Compound & Symmetry & System & Method & Result \\
\hline
tetragonal CaNi2Cu4(101) surface & I4/mmm & film 7.6 angstroms in thickness & r2SCAN meta-GGA & electron work function 4.56 eV \\
Zn2GaPN4 & Pmn21 & - & DFT (PBEsol) & polycrystalline transverse sound velocity 4.253 km/s; elastic-constant Debye temperature TD 642.5 K \\
cubic ordered Ba0.5Sr0.25Ca0.25(110) surface & F-43m & film 9.9 angstroms in thickness & r2SCAN meta-GGA & average nearest-neighbour interatomic distance 4.044 angstrom; vertical distance between the film's topmost and bottommost nuclei 6.915 angstrom; smallest interatomic separation 3.942 angstrom \\
monoclinic ordered InP0.8Sb0.2 & Cm & - & HSE06 hybrid DFT & E_f -0.29 eV/atom \\
ScPt2Si2 & P4/nmm & (100) surface, 9.7 Å film & r2SCAN meta-GGA & density of states within about 0.2 eV of the Fermi energy 0.549 states/eV per atom \\
Ag2Cu3Al & - & (001) film, slab thickness of about 13 Å, surface indexed in the ordered cell & PBEsol+SOC & density of states within about 0.2 eV of the Fermi energy 0.289 states/eV per atom \\
tetragonal Ag6Cu & I4/mmm & Au_Ag (site 1 of 3), sublattice concentration 1/30 & r2SCAN+SOC & density of states within about 0.4 eV of the Fermi energy 0.262 states/eV per atom \\
Ba2Sr7 & - & (10-11) film, roughly 10 Å in thickness, a {811} face of the cubic parent, outermost strontium substituted with yttrium & optB88-vdW & electron work function 2.61 eV \\